[GGA-PBE] tetragonal Y2Pt2In (P4/mbm, tetragonal): crystal density = 10.15 g/cm³, decomposition energy (negative if stable) = 23 meV atom⁻¹, cohesion energy = 5.44 eV per atom, DOS(EF) = 0.64 per eV per atom
[GGA-PBE] cubic TbS (Fm-3m, cubic): crystal density = 7.41 g/cm³, decomposition energy (negative if stable) = -215 meV atom⁻¹, DOS(EF) = 0.45 per eV per atom [experiment: density = 7.56 g/cm³ (NaCl type)]
[r2SCAN+D4] BiO2 (I41/a): crystal density = 9.47 g/cm³, decomposition energy (negative if stable) = 67 meV atom⁻¹
[r2SCAN+rVV10] orthorhombic Li(NH3)Cl (Pmn21, orthorhombic): crystal density = 1.38 g/cm³, decomposition energy (negative if stable) = -20 meV atom⁻¹, cohesion energy = 3.43 eV per atom
[r2SCAN+rVV10] RbMn4AsSe3 (Amm2): crystal density = 4.16 g/cm³, decomposition energy (negative if stable) = 40 meV atom⁻¹, cohesion energy = 3.75 eV per atom
[r²SCAN] Li5CSe2 (C2/m): crystal density = 2.59 g/cm³, decomposition energy (negative if stable) = 16 meV atom⁻¹, cohesion energy = 3.65 eV per atom
[r²SCAN] rhombohedral PmHO (R-3m, rhombohedral): crystal density = 6.33 g/cm³, decomposition energy (negative if stable) = -36 meV atom⁻¹
[r²SCAN] Gd6N3Cl4F5 (P-4m2): crystal density = 6.77 g/cm³, cohesion energy = 5.64 eV per atom
[r²SCAN] tetragonal RaAc2O4 (I-42d, tetragonal): crystal density = 9.50 g/cm³, decomposition energy (negative if stable) = 103 meV atom⁻¹, cohesion energy = 6.03 eV per atom
[r2SCAN+U] hexagonal CeBiThF4 (P63mc, hexagonal): crystal density = 8.71 g/cm³, decomposition energy (negative if stable) = 45 meV atom⁻¹
[r2SCAN+U] orthorhombic MnO (Cmc21, orthorhombic): crystal density = 4.46 g/cm³ [experiment: MnO (Fm-3m): density = 5.4 g/cm³ (298 K)]
[GGA-PBE] TiNbOs2 (Fm-3m): crystal density = 13.94 g/cm³, decomposition energy (negative if stable) = 45 meV atom⁻¹, cohesion energy = 7.69 eV per atom, DOS(EF) = 0.83 per eV per atom